DFT results

Q: What does PBEsol ΔSCF on r2SCAN+rVV10 geometries give for a surface O atom (bonded to Ga, and to Si of the adsorbate; 0.4 Å above the adsorbate-free surface's top heavy atom) beside the adsorbed product of the step O-H* + SiMe3(NMe2) → O-SiMe3* + HNMe2 on a-InGaZnO$_4$ functionalized with OH at 6.9 groups/nm² (coverage 0.86 × 10¹⁴ cm⁻²) (remark: its lab check passed, but had no case like this; one small patch, and a learned potential made the glass; the surface is metastable, as it has a lower form; the product may have lower forms)?
A: The O 1s binding energy (referenced to the vacuum level of the adsorbate-free surface, calibrated to one measured line) is 535.53 eV and the O 1s binding energy shift relative to the substrate peak is 0.89 eV.

Task: estimate the r2SCAN ΔSCF on r2SCAN+rVV10 geometries result for a surface O atom (bonded to Si, and to C of the adsorbate; 2.1 Å below the adsorbate-free surface's top heavy atom) beside reacted butanal (inserted into a surface Si-O bond) on a-SiO$_2$ functionalized with OH at 4.1 groups/nm² (coverage 0.69 × 10¹⁴ cm⁻²) (remark: its lab check passed, but had no case like this; one small patch, and a learned potential made the glass; the surface is metastable, as it has a lower form; other products may be lower).
Answer: O 1s binding energy (referenced to the vacuum level of the adsorbate-free surface, calibrated to one measured line) 538.21 eV, O 1s binding energy shift relative to the substrate peak 0.00 eV, initial-state contribution to the O 1s core-level shift relative to the substrate peak 0.16 eV and screening component of the substrate-referenced oxygen 1s binding-energy shift -0.16 eV

Q: What does PBEsol ΔSCF on r2SCAN+rVV10 geometries give for a surface O atom (bonded to 3 Hf; 2.2 Å below the surface's top heavy atom; one of 6 alike) of hydroxyl-covered m-HfO$_2$($\bar{1}$11) with terminal OH at 2.3/nm², bridging OH at 2.3/nm² and H$_2$O at 2.3/nm² (remark: its lab check passed, but had no case like this)?
A: The O 1s binding energy (referenced to the vacuum level, calibrated to one measured line) is 534.46 eV and the O 1s binding energy shift relative to the substrate peak is -0.43 eV.

Q: What does HSE06 ΔSCF on r2SCAN+rVV10 geometries give for a surface O atom (bonded to 2 Al, and to Ru of the adsorbate; accepting an H bond from O; 0.1 Å below the adsorbate-free surface's top heavy atom) beside the adsorbed product of the step O-H* + RuCp2 → O-Ru(C5H5)* + CpH on hydroxylated α-Al$_2$O$_3$(0001) surface with 15.3 bridging OH groups per nm² (coverage 0.73 × 10¹⁴ cm⁻²) (remark: its lab check passed, but had no case like this; the product may have lower forms)?
A: The O 1s binding energy (referenced to the vacuum level of the adsorbate-free surface, calibrated to one measured line) is 532.83 eV and the O 1s binding energy shift relative to the substrate peak is -1.32 eV.

Task: estimate the r2SCAN ΔSCF result for an O atom (bonded to 2 Ti at 2.05 to 2.14 Å and 2 Hf at 2.17 to 2.18 Å; 2.1 Å into the monoclinic HfO2(010) from the electrode's outer plane) in a stack of monoclinic HfO$_2$(010) sandwiched between TiN(001) electrodes with an excess of 7.5 O atoms/nm² (remark: atoms' shifts narrowly missed their lab check; one small model of the interface; the oxide's binding energies are probably too high).
Answer: Fermi-level-referenced O 1s binding energy (calibrated with one measured line) 529.75 eV

Q: What does HSE06 ΔSCF on r2SCAN+rVV10 geometries give for an O atom (in a molecule with no bond to the surface; bonded to H and C; donating an H bond to O) of intact adsorbed acetic acid on Si(100)-(2×1) with every dimer capped by one OH and one H, the OH groups aligned on one side of the row (coverage 0.85 × 10¹⁴ cm⁻²) (remark: at best metastable, as a reacted form is lower)?
A: The O 1s binding energy (referenced to the vacuum level of the adsorbate-free surface, calibrated to one measured line) is 538.11 eV.